Calculated properties

r2SCAN+rVV10 gives an inhibitor layer of butanoic acid (bound by nPrCOOH → C4H7O* + O* + ½ H2) on pristine Mo(110) (1.54 nm² cell, 0.7 molecules per nm²) (remark: the first product reacted further) a mean length of the C-Mo bonds to the surface of 2.26 Å, a mean length of the O-Mo bonds to the surface of 2.23 Å, a mean Bader charge of a molecule's largest adsorbed fragment of -1.16 e and a change in the cell's dipole moment from the uninhibited surface (positive if its positive end points outward) of 0.30 e Å.